{"formula": "thermal ALD of IrSi on Si-terminated IrSi(011) (axes b < a < c) from IrCp(CO)2, then Si2Cl6, then H2", "case": "doses: 10 Pa for 2 s then 100 Pa for 10 s then 100 Pa for 10 s, with 5 s purges", "xc": "a mean-field microkinetic model on rev-vdW-DF2 (worse than guessing on published processes)", "remark": "this model missed its lab check; growth from the precursor alone may be false; the precursor already loosens a ligand as it lands; the model has no sink for the precursor's carbon, so any that stays limits growth; no growth of IrSi, with solid C favoured; that may be false, as this functional puts deposition too far uphill; not yet steady", "net growth per cycle (GPC) of Ir at 200 °C [atoms/nm²]": 0.014, "net growth per cycle (GPC) of Si at 200 °C [atoms/nm²]": 0.0084}
{"formula": "thermal ALD of Ir on Ir(211) from Ir(CH2CHCH2)3, then O2, then H2", "case": "doses: 10 Pa for 2 s then 100 Pa for 10 s then 100 Pa for 10 s, with 5 s purges", "xc": "a mean-field microkinetic model on optB88-vdW//rev-vdW-DF2 (worse than guessing on published processes)", "remark": "this model missed its lab check; every site acts as a step edge in the model; the precursor already loosens a ligand as it lands; the model has no sink for the precursor's carbon, so any that stays limits growth; unlimited, CVD-like growth from an endless supply of gas, with solid C favoured", "net growth per cycle (GPC) of Ir at 200 °C [atoms/nm²]": 440}